Calculated properties

SiMe3(NMe2) adsorbed on hydroxylated rutile SnO2(110), with 4.7 terminal OH and 4.7 bridging OH per nm², coverage 0.78 per nm², intact by ωB97M-V//r2SCAN+rVV10 (remark: not checked against measurements; depends on the slab's thickness) => adsorption energy (negative if bound) -0.77 eV
SiH3(NMe2) adsorbed on bare Cu2O(111), molecularly adsorbed at 0.81 per nm² by rev-vdW-DF2//r2SCAN+rVV10 (remark: not checked against measurements; at best metastable, as a reacted form is lower in r2SCAN+rVV10) => adsorption energy (negative if bound) -1.45 eV
3-hexyne adsorbed on Si(100)-(2×1), with one H on each dimer atom, molecularly adsorbed at 0.85 per nm² by RPBE-D3//r2SCAN+rVV10 (remark: not checked against measurements; at best metastable, as a reacted form is lower in r2SCAN+rVV10) => adsorption energy (negative if bound) -0.37 eV
PF3 adsorbed on Ru(0001) with a precoverage of 5.7 CO nm⁻², supercell area of 1.59 nm² by r2SCAN+rVV10//rev-vdW-DF2 (remark: the same calculation in rev-vdW-DF2 missed its lab check on clean surfaces) => adsorption energy (negative if bound) -2.09 eV
adsorbed XeF2 on TMS-capped α-cristobalite SiO2(101), 2.4 O-TMS/nm² and 2.4 OH/nm², molecularly adsorbed at 0.61 per nm² by r2SCAN+rVV10 (remark: not checked against measurements; distant slab atoms move, so it may depend on the cell's size; one of several forms of this termination; at best metastable, as a reacted form is lower in r2SCAN+rVV10) => adsorption energy (negative if bound) -0.61 eV
CF2/fluorinated rutile-TiO2(110) (F_t 5.2 nm⁻², F_br 5.2 nm⁻²), molecularly adsorbed at 0.87 per nm² by rev-vdW-DF2//r2SCAN+rVV10 (remark: not checked against measurements; depends on the slab's thickness; the surface is metastable, as it has a lower form; at best metastable, as a reacted form is lower in r2SCAN+rVV10) => adsorption energy (negative if bound) -0.17 eV
trimethyl(pyrrolidino)silane adsorbed on amorphous HfO2 with 6.7 OH per nm², molecularly adsorbed at 0.84 per nm² by RPBE-D3//r2SCAN+rVV10 (remark: not checked against measurements; one small patch, and a learned potential made the glass) => adsorption energy (negative if bound) -1.18 eV
atomic Cl adsorbed on bare CoSi2(111), ending in a Si-Co-Si trilayer, coverage 0.91 per nm² by rev-vdW-DF2 (remark: not checked against measurements) => adsorption energy (negative if bound) -3.30 eV, adsorption energy (against half a free Cl2 molecule) -1.88 eV
CF3I adsorbed on hydroxylated α-Al2O3(0001), with 15.3 bridging OH per nm², coverage 0.73 per nm², intact by HSE06-D3//r2SCAN+rVV10 (remark: not checked against measurements) => adsorption energy (negative if bound) -0.64 eV
H2O on Cl-terminated Si0.5Ge0.5(100)-(2×1), with one Cl per dimer atom, molecularly adsorbed at 0.82 per nm² by RPA+rSE@PBEsol//r2SCAN+rVV10 (remark: not checked against measurements; one random arrangement of the alloy) => adsorption energy (negative if bound) -0.56 eV
adsorbed SiF2 on Mo(110) with preadsorbed Si at 14.3 atoms/nm², supercell area of 1.12 nm² by optB88-vdW//rev-vdW-DF2 (remark: the same calculation in rev-vdW-DF2 missed its lab check on clean surfaces) => adsorption energy (negative if bound) -1.56 eV, change in adsorption energy from the clean surface (positive if weaker) 0.80 eV
SiCl2 adsorbed on hydroxylated monoclinic ZrO2(-111), with 4.5 bridging OH per nm², coverage 0.75 per nm², intact by RPBE-D3//r2SCAN+rVV10 (remark: not checked against measurements; a bond of the surface opens) => adsorption energy (negative if bound) -1.95 eV